First-principles data

* MoNb4CN4 (No. 156), vanadium-for-niobium substitution (site 2 of 4), 1 in 16: GGA-PBEsol substitution energy 0.31 eV
* Li2Mg4Ni2Ag (Cm): HSE (remark: doubtful: it includes the strain energy of another functional's geometry) energy of mixing from Mg6Ni2Ag and Li6Ni2Ag in the P-3m1 structure -25.15 meV/atom
* Ga7AlAs2Sb6 (Cm), neutral O interstitial, 32-atom cell, from the pure elements: r2SCAN+D4 formation energy -2.04 eV
* In2ZnZr3 (No. 123), neutral zinc vacancy defect, 24-atom cell, from the pure elements: GGA-PBEsol formation energy 2.11 eV
* NiPdGe (No. 129), tin-for-germanium substitution, 1 in 8: HSE density of states within about 0.4 eV of the Fermi level 0.151 states/eV per atom
* SnCdK2 (No. 63), neutral copper interstitial defect, 32-atom cell, from the pure elements: r2SCAN+D3(BJ)-ATM (remark: doubtful: it includes the strain energy of another functional's geometry) formation energy 1.38 eV
* Hg4CdS2Se3(1 0 0) slab (No. 119), 4.3 Å film: LDA (remark: doubtful: it includes the strain energy of another functional's geometry) surface energy 0.36 J/m²
* Nb8As3P5 (No. 35), neutral arsenic vacancy defect (site 1 of 2), 32-atom cell: r²SCAN mean outward shift of the defect site's first shell of neighbours -0.022 Å, largest shift of a host atom 0.067 Å